First-principles data

- Cr2OSeI2 in No. 25: DFT (LDA) atomic volume 22.5 Å³ per atom
- CuSn4 in Ccce, -3% uniaxial strain along [010]: SCAN atomic volume 23.4 Å³ per atom
- ScInBi2O6 in No. 146: MACE-MPA-0 (machine-learned potential) atomic volume 14.6 Å³ per atom
- MgO2 in No. 136: DFT (PBE) atomic volume 11.8 Å³ per atom
- Sc4InN5 in R-3m, -1.5% biaxial strain in the (0001) plane: PET-OMAD-S (machine-learned potential) atomic volume 11.2 Å³ per atom
- Li3GdBr6 in C2/c: PBE+U atomic volume 27.8 Å³ per atom
- VHfAs2Cl2 in No. 10, 0.5 GPa: rVV10 atomic volume 20.5 Å³ per atom
- SnGeSe2 in Pm: DFT (LDA) atomic volume 24.1 Å³ per atom